Calculated properties

In4Ga3P3As4 (Cm), neutral P-on-Ga antisite (site 1 of 3), 42-atom cell
functional: vdW-DF-C09
remark: doubtful
net spin moment of the cell: 0.186 μB
largest spin moment on one atom: 0.045 μB

LiCl (F-43m), neutral Cl vacancy, 54-atom cell
functional: DFT-LDA
net spin moment of the cell: 1 μB
largest spin moment on one atom: 0.026 μB

Tl2O (R-3m, rhombohedral), neutral thallium vacancy (site 1 of 2), cell size N_atoms = 24
functional: r2SCAN+rVV10
net spin moment of the cell: 1 μB
largest spin moment on one atom: 0.168 μB

Na2InRhO4 (P2/m, monoclinic), cadmium at the indium position, site fraction 1/4
functional: N12
net spin moment of the cell: 0.900 μB
largest spin moment on one atom: 0.151 μB

β-SeO2 (Pmc21, orthorhombic), iridium at the selenium position (site 2 of 2), site fraction 1/8
functional: rVV10
net spin moment of the cell: 1 μB
largest spin moment on one atom: 0.353 μB

FrMnSb (P4/nmm, tetragonal), germanium at the antimony position, site fraction 1/8
functional: DFT (PBEsol)
remark: doubtful: the moment doesn't fit the electron count, so bands are partly filled on this k-mesh
net spin moment of the cell: 0.739 μB
largest spin moment on one atom: 3.827 μB

α-Mg2C3, sodium at the magnesium position, site fraction 1/16
functional: r2SCAN+D3(BJ)-ATM
remark: doubtful: the moment doesn't fit the electron count, so bands are partly filled on this k-mesh
net spin moment of the cell: 0.778 μB
largest spin moment on one atom: 0.048 μB

alpha-PbO, indium at the lead position, site fraction 1/16
functional: r2SCAN+rVV10
net spin moment of the cell: 1 μB
largest spin moment on one atom: 0.258 μB

alpha-RbN3 (I4/mcm, tetragonal), strontium at the rubidium position, site fraction 1/8
functional: DFT-LDA
remark: doubtful
net spin moment of the cell: 0.001 μB
largest spin moment on one atom: 0.000 μB

WTi2SiC4 (P3m1, trigonal), chromium at the tungsten position, site fraction 1/4
functional: r2SCAN+rVV10
net spin moment of the cell: 2.037 μB
largest spin moment on one atom: 1.825 μB

Sc7NiCl12 (R-3, rhombohedral), calcium at the scandium position (next to 6 Cl), site fraction 1/14
functional: r2SCAN+rVV10
net spin moment of the cell: 1 μB
largest spin moment on one atom: 0.545 μB

Al3NP2 (P3m1, trigonal), neutral aluminum vacancy (site 6 of 6), cell size N_atoms = 48
functional: LAK
remark: doubtful: the moment doesn't fit the electron count, so bands are partly filled on this k-mesh
net spin moment of the cell: 2.006 μB
largest spin moment on one atom: 0.449 μB

LaOH (R-3m), neutral La vacancy, 24-atom cell
functional: DFT (PBEsol)
net spin moment of the cell: 1 μB
largest spin moment on one atom: 0.051 μB

delafossite CuAlO2 (R-3m, rhombohedral), palladium at the copper position, site fraction 1/16
functional: PBEsol+SOC
net spin moment of the cell: 0.989 μB
largest spin moment on one atom: 0.340 μB
largest orbital moment on one atom, in size: 0.008 μB

Rb2LiRhH6 (P-3m1), neutral Rh vacancy, 60-atom cell
functional: TASK
net spin moment of the cell: 2.993 μB
largest spin moment on one atom: 0.200 μB

Mg2Zn2Se3Te (Cm, monoclinic), neutral magnesium vacancy (site 1 of 2), cell size N_atoms = 32
functional: AM05
remark: doubtful: the moment doesn't fit the electron count, so bands are partly filled on this k-mesh
net spin moment of the cell: 1.333 μB
largest spin moment on one atom: 0.305 μB